Simulation summary

According to PBEsol, BrCs2I5Sn (#107) (biaxially strained by +2.4% in the (001) plane) has an a of 8.319 Å, a unit-cell parameter c of 11.13 Å, a crystallographic density D_x of 4.739 g/cm^3, a nearest-neighbor distance averaged over all atoms of 3.078 Å, a shortest Br–X distance (X in the first shell) of 2.630 Å and a distance from bromine to the furthest atom in its first coordination sphere of 2.630 Å. According to PBE, GeIrRuSi (#99) has a density of electronic states g(E) within roughly 0.2 eV on either side of the Fermi level of 0.499 states/eV per atom and a Fermi velocity averaged over the Fermi surface of 4.729 10⁵ m/s. At the PBEsol level, a 2D sheet of MoSe2 shows an ionisation energy of 5.36 eV. At the PBEsol level, MoPt5 (#8) shows an atomic volume of 15.2 Å³/atom.